{"formula": "YPtSn2", "sg": "Cmcm", "xc": "DFT-r2SCAN", "calculated band gap with spin-orbit coupling [eV]": 0.00}
{"formula": "YSbTe", "sg": "P4/nmm", "xc": "DFT-HSE06", "calculated band gap with spin-orbit coupling [eV]": 0.00}